When LiCd2InSe4 (I-42m, no. 121) is calculated with PET-OMAD-S+D3(BJ) (machine-learned potential), the V/N is 25.9 Å^3/atom.